DFT results

Formula; Space group; Theory; Remark; Mixing energy relative to Sc6S5 and Sc6Te5 in the C2/m structure [meV/atom]
Sc6TeS4; C2/m; PET-OMat-S (machine-learned potential); doubtful: the cell and its end members may not have kept one structure; 25.80